Computed values

[r2SCAN meta-GGA] In-Ga-Zn oxide (amorphous, 5:1:6 metal atomic ratio), In atom (bonded to 4 O and 1 H; to 5 O without the defect; 1.87 Å from the defect) at an O vacancy holding one H (charge +1; as H on metal; the missing O was bonded to 1 In, 1 Ga and 2 Zn; nearest metals Ga at 1.8 Å, Zn at 2.0 Å, In at 2.1 Å, Zn at 2.7 Å and Zn at 3.0 Å) (remark: not checked against measurements; a learned potential made the glass; without the cell's charged background, about 0.2 eV higher per unit of positive charge; with the core hole its sign may differ): initial-state chemical shift of the In 1s binding energy from its mean in the defect-free film = 0.14 eV, ΔEB(In 1s, initial state) with respect to the same site in the defect-free cell = 0.49 eV
[HSE06 (relaxed in HSE06)] amorphous Ga2O3 containing an O_i defect, at a site where it rests at charge 0 as a peroxide ion, with O bonded to Ga at 1.93 Å, Ga at 1.95 Å, and O bonded to Ga at 1.93 Å, Fermi level at the conduction band minimum, against ½O2 (remark: a learned potential made the glass; not checked against measurements, and a related check on crystals missed; one site in one model): formation energy of the defect in the 0 charge state = 1.04 eV, formation energy of the defect in the -1 charge state = -0.01 eV, formation energy of the defect in the -2 charge state = -1.48 eV
[r2SCAN meta-GGA] an extra H atom in amorphous Pd80Si20, mean over cells, without zero-point energy (remark: this method missed its lab check on diffusion barriers; for H in metallic glasses such barriers are mostly above the measured ones; a learned potential made the glass): Ea for permeation from H2(g) per atom = 0.20 eV, diffusion barrier = 0.34 eV
[ωB97M-V//ωB97X-D3(BJ)] the gas-phase ion-pair formation e⁻ + HfCpH2 → HfCpH⁺ + H⁻ + e⁻ (remark: not checked against measurements): thermochemical threshold at 0 K = 8.58 eV
[ωB97X-D3(BJ)] gaseous Mo(CO)3(NH3)⁻, doublet, anion of: amminetricarbonylmolybdenum: min. Mo-C distance (centre to ligand) = 1.896 Å, maximum centre-to-ligand Mo–C distance = 1.936 Å, molybdenum–nitrogen distance = 2.322 Å, smallest carbon–molybdenum–carbon angle = 83 °, widest C–Mo–C angle = 86 °, narrowest C–Mo–N angle = 100 °
[rev-vdW-DF2] the reaction HCOOH(g) → 3/4 CO2(g) + 1/4 CH4(g) + 1/2 H2O(g) (remark: not checked against measurements): ΔEel for the reaction = -0.48 eV, ΔG at 200 °C with each gas at 1 bar = -0.78 eV, ΔG at 300 °C with each gas at 1 bar = -0.84 eV, ΔG at 400 °C with each gas at 1 bar = -0.90 eV
[r2SCAN+rVV10] restructured a-Al2O3 with OH groups after adsorption of 0.9 HCl molecules per nm², periodic surface cell, 1.11 nm² in area (remark: a rebuilt layer, which a real surface needn't reach; one patch of a glass that a learned potential made): mean Bader charge of added H bonded to 1 O = 0.60 e, mean H-O bond length for added H bonded to 1 O = 0.967 Å
[r2SCAN+rVV10] tetragonal (P42/nmc) ZrO2 with Zn on 3.12% of the cation sites and compensating vacancies on 1.56% of the O sites, clamped to the polar phase's (001) plane at -2% biaxial strain, in its own lowest orientation, one quasi-random Zr31ZnO63 cell (remark: this method missed its lab check): mean static relative permittivity at constant strain = 44.5, through-thickness static dielectric constant κ at constant strain, for a film with its fourfold axis along the normal = 18.7, minimum principal static dielectric constant (clamped, constant strain) = 18.7, intermediate principal value of the clamped static dielectric tensor = 51.2, maximum principal static dielectric constant, strain-clamped = 63.6
[r2SCAN meta-GGA] Sb atom occupying an Ta site in amorphous TaN, arithmetic mean over sites (remark: a learned potential made the glass): QTAIM charge of Sb = 0.72 e, Sb Bader volume = 17.8 Å^3, local magnetic moment of Sb = 0.0 μ_B, nearest-neighbour distance from Sb = 2.18 Å
[r2SCAN-D4//ωB97X-D3(BJ)] gaseous Nb(OMe)2⁺, triplet, cation of: dimethoxoniobium (remark: the singlet is spin-contaminated, so the true gap is probably about twice this): triplet-to-singlet electronic energy change = 0.07 eV
[HISS] interstitial O in a non-crystalline In-Ga-Zn mixed oxide (In:Ga:Zn = 2:1:1 by moles of metal), EF − E_CBM = 0, Δμ = 0 with respect to ½O2 (remark: a learned potential made the glass; not checked against measurements, and a related check on crystals missed): SD of E_form over sites (charge state 0) = 0.21 eV, SD of E_form over sites (charge state -2) = 0.37 eV
[r2SCAN+rVV10//rev-vdW-DF2] reaction NiO(EtCp)* → Ni(EtCp)* + O* on Ni(111) (remark: the same calculation in rev-vdW-DF2 missed its lab check): intrinsic activation energy of the surface step, from the adsorbed reactant = 0.29 eV
[PBEsol on r2SCAN geometries] amorphous SiO2 with 4.1 Si-CH3 per nm², recoil ejection of O from the surface, 1.45 nm² slab at 0 K, O launched along the outward normal from 1.86 Å below the top atom, 2 bonds to substrate Si (remark: not checked against measurements; a learned potential made the glass): neutral O removal energy at frozen geometry = 9.31 eV
[rev-vdW-DF2] surface reaction Ta(CH3O)3(NH3)* → Ta(CH3O)2(NH3)* + CH3O* on the N termination of ε-phase TaN(10-11) (remark: this method missed its lab check): intrinsic activation energy of the surface step, from the adsorbed reactant = 0.49 eV
[DFT (PBEsol)] antipolar orthorhombic (Pbca) Hf0.5Zr0.5O2 with Gd on 12.5% of the cation sites, Si on 6.25% of the cation sites and compensating vacancies on 3.12% of the O sites, stress-free, one quasi-random Hf13Zr13Gd4Si2O62 cell (remark: not checked against measurements; a more distorted form of the stress-free polar phase is lower): energy difference from the polar Pca2_1 phase, E − E(Pca2_1) = 9.8 meV per formula unit
[rev-vdW-DF2//r2SCAN+rVV10] SiH2(NEt2)2 adsorbed on hydroxylated monoclinic ZrO2(-111), with 4.5 bridging OH per nm², molecular adsorption, coverage 0.75 nm⁻² (remark: not checked against measurements; a bond of the surface opens): ΔE_ads (negative means binding) = -1.42 eV
[r2SCAN+rVV10] rock salt-type GaN:Mg,Hf (25% Mg, 25% Hf, relative to all cations), unstressed, disorder represented by a single Ga24Mg12Hf12N48 quasirandom cell (remark: not checked against measurements): a = 4.348 Å
[PBEsol + Kubo-Greenwood] ditantalum nitride [P-3m1], randomly distributed substitutional C on N sites, concentration 18% on the nitrogen sublattice, 6.1 per 100 sites overall, frozen ions, orientationally averaged (remark: not checked against measurements; the extrapolation to zero broadening is over 20% unsure; may be somewhat high, as the method gives the perfect crystal a resistivity too): ρ_res = 4.0 μΩ·cm, ratio of residual resistivity ρ0 to defect content = 0.66 μΩ cm per % of sites
[HSE06 + Boltzmann transport with a constant mean free path] A15 Mo3Sn, r2SCAN-relaxed structure (remark: the same calculation in r2SCAN missed its lab check; the mean Hall coefficient's sign depends on the scattering that is assumed): normal Hall coefficient at 295 K (low field, negative for n-type conduction) = 0.031 ×10⁻¹⁰ m³/C
[DD-PBE0] interstitial H in amorphous In-Ga-O with an In/Ga atomic ratio of 2/1, averaged across sites (remark: a learned potential made the glass; not checked against measurements; leaves out levels buried in the valence band, so may be too shallow; some of its traps are shallow in r2SCAN, and may ionise in a larger cell): filled Kohn-Sham defect level relative to the conduction band minimum (charge -1, as a hydroxyl beside two trapped electrons) = -1.51 eV
[TASK on r2SCAN geometries] Si-doped InGaZnO4 (R3m, 6.25% of In sites, 7.7×10²⁰ cm⁻³), host crystal with unmixed Ga and Zn layers at its undoped r2SCAN lattice constants, regularly spaced neutral dopants, without spin-orbit effects (remark: not checked against measurements): EF − EC = 0.914 eV
[rev-vdW-DF2] OH-covered monoclinic HfO2(-111) (2.3 terminal OH nm⁻², 2.3 bridging OH nm⁻²), band of the bend of CH bonded to two C (mixed with the bend of NH bonded to C and Hf; C-C stretch of CH bonded to two C; the 3rd highest in wavenumber of 9 such; one mode per cell) at the reacting site after the step OH* + aniline → NHPh* + H2O, computational cell 1.3 nm² in area (remark: not checked against measurements; the product may have lower forms): absolute IR intensity A per cell (E-field perpendicular to the surface) = 4.4 km/mol
[LAK on r2SCAN geometries] In-Ga-Zn oxide (amorphous, 2:1:3 metal atomic ratio), Zn atom (bonded to 4 O; to 3 O without the defect; 2.99 Å from the defect) at an O vacancy holding one H (charge +1; as H on metal; the missing O was bonded to 2 In, 1 Ga and 1 Zn; nearest metals In at 2.1 Å, In at 2.3 Å, Ga at 2.3 Å, Zn at 3.0 Å and Zn at 3.4 Å) (remark: such values missed their lab check; a learned potential made the glass): ⁶⁷Zn quadrupole coupling C_Q (eQV_zz/h) = -28.9 MHz
[r2SCAN meta-GGA] amorphous In-Ga oxide (In:Ga = 1:1), O atom (neighbours Ga at 2.01 Å (which has 5 O), In at 2.19 Å (5 O), In at 2.21 Å (6 O), Ga at 2.31 Å (4 O); 2.3 Å from the defect) at an O vacancy holding one H (charge +1; as H on metal; the missing O was bonded to 3 In and 1 Ga; nearest metals Ga at 1.8 Å, In at 2.3 Å, In at 2.4 Å, Ga at 3.2 Å and In at 3.3 Å) (remark: such values missed their lab check; a learned potential made the glass): ¹⁷O quadrupolar coupling constant C_Q = 3.32 MHz, quadrupolar asymmetry parameter ηQ = 0.80
[r2SCAN-D4//ωB97X-D3(BJ)] gas-phase electron-impact dissociative ionization e + SiF3Br → SiF3⁺ + Br + 2e (remark: not checked against measurements): thermochemical threshold at 0 K = 13.42 eV
[LC-ωPBE-D3(BJ)/SMD//B3LYP-D4] aqueous cleavage of the Si-C bond of Si(CH2SiH3)(OH)2-CH2SiH3 (a cluster model of SiC or SiCO) by water (helped by H2PO4⁻), dissociative mechanism, 3 additional explicit waters, etchant concentration 1 mol/L (remark: this method missed its lab check; no saddle was found, so a constrained structure stands in for it): Gibbs free energy of TS2 (Si–O bond formation and 3 H transfers) relative to the separated reactants at 25 °C = 118.4 kJ mol⁻¹
[r2SCAN meta-GGA] NbPd2 [Immm], r2SCAN structure, axes a < b < c: (ρ₀λ)_a, constant mean free path = 6.08 ×10⁻¹⁶ Ω m², ρ₀λ product along b (constant mean free path approximation) = 8.04 ×10⁻¹⁶ Ω m², ρ₀λ product along c (constant mean free path approximation) = 15.4 ×10⁻¹⁶ Ω m², ρλ product (constant mean free path, from the direction-averaged conductivity) = 8.48 ×10⁻¹⁶ Ω m²
[RPBE//rev-vdW-DF2] CH3CH(CH3)OH adsorbed on Ru(0001) precovered with 1.3 PhEt per nm², 1.59 nm² cell, PhEt: ethylbenzene (remark: the same calculation in rev-vdW-DF2 missed its lab check on clean surfaces; the clean surface's cell may differ in width): shift in adsorption energy vs. the clean surface (positive if weaker) = 0.20 eV
[r2SCAN meta-GGA] titanium aluminide [P4/mmm], bound O–vacancy pair, with the vacancy on the Ti site,, O with 2 Al and 3 Ti neighbors (remark: run without spin, though r2SCAN would give the crystal moments): O vibrational energy ħω (lowest of three modes, frozen host lattice) = 34 meV, O LVM energy (middle of 3 modes, fixed host) = 44 meV, highest of the three localised-mode energies of oxygen (frozen host) = 61 meV
[ωB97M-V/SMD//B3LYP-D4] second intermediate in the aqueous cleavage of the Sn-O bond of Sn(OH)3-OIn(OH)2(H2O) (a cluster model of an oxide of In, Ga, Zn or Sn, such as IGZO or ITO) by H2O2 (keeping its O-O bond), 3 further explicit waters, etchant at 1 mol/L, a path on which the metal first binds the new group; at this point: with the bond whole and a new group other than water on the metal: Wiberg bond index of the Sn–O bond to the leaving group = 0.37, IAO charge on the central Sn atom = 1.93 e, partial charge on the leaving oxygen from intrinsic atomic orbital analysis = -0.87 e
[RPBE//r2SCAN+rVV10] Mo(110) with 8.0×10¹⁴ F/cm² on its terrace, etch step *MoOF + *F → MoOF2(g) (the Mo is an adatom, and takes F from the terrace), periodic surface cell, 1.12 nm² in area (remark: not checked against measurements; a lower path may exist; other bonds change too; the open-shell product is less sure): effective activation energy Ea,eff (largest uphill climb from any state to a later one, desorption included) = 2.45 eV
[r2SCAN + T-matrix and Boltzmann transport] beta-silicon nitride, silicon-site arsenic (AsSi), 1E20 defects/cm3 of charge -1, As shifted off its lattice site (interstitial-like, adjacent vacancy), no phonon scattering by carriers, direction-averaged (remark: this method missed its lab check on dopants that give free carriers; the defect's scattering is probably a little low; may not be converged in the phonon mesh; this method makes the pure crystal's conductivity far too high): 300 K lattice thermal conductivity with phonon MFPs boundary-limited to 20 nm = 16.7 W/(m K), 300 K lattice thermal conductivity with phonon MFPs boundary-limited to 100 nm = 30.2 W/(m K), 300 K lattice thermal conductivity with phonon MFPs boundary-limited to 1000 nm = 50.9 W/(m K)